Calculations on vacancy-mediated Pd diffusion in columbium carbide (Fm-3m, #225) (on Nb's site, paired with a vacancy of Nb) with optB86b-vdW on r2SCAN geometries (remark: not checked against measurements; activation energies built on it missed their lab check) yield an activation energy for migration in three dimensions of 4.11 eV and a highest saddle-point energy for solute jumps, relative to the most stable solute–vacancy pair of 4.11 eV.
Calculations on boundary diffusion of interstitial B along the [001]-axis Σ5 (310) symmetric tilt grain boundary in CsCl-type NiAl with RPBE (remark: not checked against measurements) yield a migration barrier along [001] of 0.83 eV, a migration barrier along [1-30] of 2.62 eV, an excess migration barrier over bulk for the easiest direction of 0.65 eV and a migration barrier in the easiest direction minus the bulk's, plus the segregation energy of -2.45 eV.